DFT results

optB88-vdW run on CaGe₂Pd₄ (P4₂/mnm), substitutional Au on the Pd site, 1 out of 16 finished: D(E) averaged from about 0.4 eV below to about 0.4 eV above EF = 0.458 states/eV per atom
DFT-PBEsol run on L10 CoPt, substitutional Sn on the Pt site, 1 out of 16 finished: energy of substitution = 0.1 eV
DFT-PBEsol run on Sc2Zr3Zn2 (R3m) finished: elastic constant C44 = 34.16 GPa, VRH Poisson's ratio = 0.298, vL (polycrystal) = 4.947 km/s, transverse acoustic velocity vT in polycrystalline form = 2.655 km/s, Debye temperature (elastic) = 325.1 K
r²SCANh run on monoclinic CaGe₂O₅, substitutional Cu on the Ca site, 1 out of 4 finished: theoretical gap between the highest occupied and lowest unoccupied levels = 2.812 eV, net μ_spin per cell = 1 Bohr magnetons, maximum local spin moment = 0.744 Bohr magnetons
DFT-r2SCAN run on BaAlGe (P63/mmc), neutral Ge-on-Al antisite, 48-atom cell finished: average nearest-neighbor outward relaxation at the defect site = 0.040 angstrom, max. displacement of host atoms = 0.196 angstrom
SevenNet-0 (machine-learned potential) run on CoGeMn₂ (F4̄3m), substitutional Pd on the Ge site, 1 out of 8 finished: energy of substitution = 1.0 eV
DFT-PBEsol run on trirutile F₆GeLi₂, (001) surface, film 8.8 angstroms in thickness finished: VBM depth below vacuum = 8.4 eV
SevenNet-0+D3(BJ) (machine-learned potential) run on InN₈Sc₆Y (C2/m), substitutional O on the N site (next to 4 Sc and 2 Y), 1 out of 16 finished: energy of substitution = -3.0 eV
DFT-PBEsol run on Cu₅PtZn₆ (Immm) finished: a-axis lattice constant = 3.809 angstrom, b-axis length = 6.944 angstrom, cell length c = 11.47 angstrom, volumetric mass density = 9.902 g/cm³, mean distance to the closest neighbouring atom = 2.545 angstrom, min. internuclear distance = 2.528 angstrom
sX-LDA run on CaFNSr (R3m), (112̄0) surface, film 9.0 angstroms in thickness finished: theoretical minimum direct energy gap = 1.027 eV
r²SCAN+rVV10 run on Mg2MnBr6 (P-31m) finished: elastic constant C44 = 5.92 GPa, maximum local spin moment = 4.601 Bohr magnetons, VRH Poisson's ratio = 0.263
r²SCAN+D3(BJ) run on ordered Zr₀.₅Ti₀.₅I₂ (Cm), 2D form, 3L (remark: doubtful) finished: VBM depth below vacuum = 4.1 eV
r²SCAN+D3(BJ) run on 12H polytype of CdI₂ (P3̄m1), 2D form, 3L finished: electron affinity (EA) = 3.9 eV
PBEsol+SOC run on GaLiMn₂O₆ (R3) finished: maximum local spin moment = 2.748 Bohr magnetons, largest magnitude of the atomic orbital moment μL = 0.019 Bohr magnetons
r²SCAN+D3(BJ)-ATM run on CuSbS2 (P-1) finished: theoretical width of the largest electronic gap close to EF = 1.215 eV, theoretical gap between the highest occupied and lowest unoccupied levels = 1.215 eV; vs expt.: CuSbS2 (phase not stated): band gap 1.55 eV (300 K, indirect, optical absorption)
DFT-r2SCAN run on Fe₃RuTi₄ (P4/mmm) finished: D(E) averaged from about 0.2 eV below to about 0.2 eV above EF = 0.223 states/eV per atom
DFT-HSE06 run on LaPTe, (010) film, about 8 Å thick (on the ordered crystal's own axes), with Se for the outermost Te finished: electron affinity (EA) = 3.9 eV
r²SCAN0 run on F₃Lu (Pm3̄m), neutral F self-interstitial, supercell size: 32 atoms (remark: doubtful) finished: theoretical width of the largest electronic gap close to EF = 5.067 eV
MACE-MPA-0 (machine-learned potential) run on In₄Pd₂Sc₃ (P6̄), neutral antisite Sc on the Pd sublattice (next to 3 In and 6 Sc), vs. pure elements, 27 atoms/cell finished: E_f = 2.5 eV
SOGGA run on MgRh₅Zr₄ (P4/mmm) (remark: doubtful: it includes the strain energy of another functional's geometry) finished: formation energy from the elements = -0.7 eV atom⁻¹
HSE12s+SOC run on BaCuBSe3 (C2/m), (100) surface, 10.3 Å film (remark: doubtful: the cells may differ in a second way, such as a distortion that only some of them made, so their differences needn't come from the stated change) finished: theoretical energy band gap = 1.8 eV
DFT-r2SCAN run on CdMgSTe (R3m), (112̄0) surface, film 6.5 angstroms in thickness finished: electron affinity (EA) = 3.5 eV
DFT-PBEsol run on ordered Si₀.₅Ge₀.₅ (R3), neutral H interstitial, 48-atom cell, Si-rich growth conditions (remark: doubtful) finished: E_f = 1.0 eV
r²SCAN+SOC run on LaCrF6 (Fm-3m), (001) surface, 4.2 Å film finished: maximum local spin moment = 2.797 Bohr magnetons, largest magnitude of the atomic orbital moment μL = 0.036 Bohr magnetons